ordered Al$_{0.75}$Ga$_{0.25}$O (C2) | r²SCAN | shear modulus (Hill average) 59.94 GPa | Young's modulus (Hill average) 152.1 GPa | highest zone-centre vibration of the computed cell 738.1 cm⁻¹ | energy of mixing from GaO and AlO in the Immm structure -33.29 meV/atom | Poisson's ratio (Hill average) 0.269 | longitudinal speed of sound in a polycrystal 7.377 km/s
CuFe$_2$Zr$_3$ (P4/mmm) | EAM (force field) | shear modulus (Hill average) 50.61 GPa | Young's modulus (Hill average) 134.6 GPa | elastic constant C11 162.4 GPa | elastic constant C12 116.2 GPa | elastic constant C13 115.8 GPa | elastic constant C33 168.3 GPa
Cs3RbBr4F4 (Amm2) | SevenNet-l3i5 (machine-learned potential) | shear modulus (Hill average) 5.74 GPa | Young's modulus (Hill average) 15.08 GPa | highest zone-centre vibration of the computed cell 298.3 cm⁻¹ | energy of mixing from RbBrF and CsBrF in the I4/mmm structure 3.540 meV/atom | Poisson's ratio (Hill average) 0.315 | longitudinal speed of sound in a polycrystal 2.359 km/s
Cu$_2$SSe$_2$Si (Cmc2$_1$) | MACE-MPA-0 (machine-learned potential) | shear modulus (Hill average) 24.83 GPa | Young's modulus (Hill average) 66.02 GPa | Poisson's ratio (Hill average) 0.330 | longitudinal speed of sound in a polycrystal 4.532 km/s | transverse speed of sound in a polycrystal 2.285 km/s | elastic Debye temperature 280.6 K